ordered Mg₀.₅Hg₀.₅Se₀.₇₅Te₀.₂₅ (R3m) was studied in PET-OMAD-S (machine-learned potential) (remark: without LO-TO splitting), where its highest phonon wavenumber at q = 0 (without LO–TO splitting) equals 299 cm-1.
Within r2SCAN, CoNi₂Ga (P4/mmm) (-2% [001] uniaxial strain) (remark: without LO-TO splitting) is found to have a highest phonon wavenumber at q = 0 (without LO–TO splitting) of 282 cm-1.
Within EAM (force field), ordered Mo₀.₅W₁.₅Ta (Amm2) (remark: without LO-TO splitting) is found to have a highest phonon wavenumber at q = 0 (without LO–TO splitting) of 227 cm-1.
AlB2N3 (Cm) (-1% uniaxial strain along [100]) was studied in rev-vdW-DF2 (remark: without LO-TO splitting), where its highest phonon wavenumber at q = 0 (without LO–TO splitting) equals 1291 cm-1.
Within r2SCAN, WPt2 (Immm) (at 8 GPa) (remark: without LO-TO splitting) is found to have a highest phonon wavenumber at q = 0 (without LO–TO splitting) of 198 cm-1.
CdZn2SSe2 (Cm) was studied in PBEsol (remark: without LO-TO splitting), where its highest phonon wavenumber at q = 0 (without LO–TO splitting) equals 301 cm-1.
Cd₂Si₂P₃Bi (C2) was studied in r2SCAN (remark: without LO-TO splitting), where its highest phonon wavenumber at q = 0 (without LO–TO splitting) equals 459 cm-1.
ZnAlPTe (R3m) was studied in PBEsol (remark: without LO-TO splitting), where its highest phonon wavenumber at q = 0 (without LO–TO splitting) equals 399 cm-1.